DFT results

Within r²SCAN+rVV10, the (100) surface of CaMgPb (space group Pnma) is found to have a surface energy of 0.84 J m-2.
Within r²SCAN+rVV10, Sb3Te2S2 (space group C2/m) is found to have a cell volume per atom of 29.4 A^3/atom.
Within r2SCAN, tetragonal Co2ZnSi(102) (space group P4/mmm, tetragonal) is found to have an electron work function of 4.78 eV.
Within r²SCAN+rVV10, against HSE06's band edges, interstitial Zn in BiSbTe3 (space group P2/m) is found to have a donor level below the CBM of 0.25 eV and a deepest defect level measured from the nearest band edge of 0.25 eV.
Within r2SCAN, the point defect F(i) in orthorhombic Zr4AlC2 (space group Cmcm, orthorhombic) is found to have an interstitial fluorine binding energy of 3.67 eV, a ΔV on adding one F atom of 7.2 Å3 and a change in total magnetic moment of the cell on adding one F atom of 0.00 Bohr magnetons.
Within r2SCAN, monoclinic CuP2 (space group P2_1/c, monoclinic) is found to have a ρ of 4.35 g/cm3, an energy above the convex hull of competing phases of -23 meV/atom and a cohesive energy (E_coh) of 3.72 eV per atom. In experiments on CuP2 (P21/c), the density is 4.2 g/cm³ (CuP2 type, 298 K).
Within r²SCAN+rVV10, stannite Ag2ZnSiSe4 is found to have a net magnetic moment μ of 0.00 μB per atom.
Within r2SCAN, rhombohedral Ba24Bi15O60(PO4) (space group R3m, rhombohedral) is found to have a computed bandgap energy of 1.72 eV.
Within r2SCAN, hexagonal TmNi3Ga2(30-31) (space group P6/mmm, hexagonal) (remark: on (30−31), next to Ni and Tm) is found to have a H2S dissociated-state energy with the fragments next to each other (r2SCAN meta-GGA) of -2.44 eV.
Within r²SCAN+U+rVV10, orthorhombic Cu8CoV7O32 (space group Fmm2, orthorhombic) is found to have a B0 of 103 GPa.
Interstitial C in wurtzite InN (space group P63mc) was studied in r2SCAN, where its interstitial carbon binding energy equals -3.78 eV, its ΔV on adding one C atom equals 20.0 Å3 and its change in total magnetic moment of the cell on adding one C atom equals 0.98 Bohr magnetons.
rhombohedral Zr2NiAl3 (space group R-3m, rhombohedral) was studied in r²SCAN+rVV10, where its computed bandgap energy equals 0.00 eV.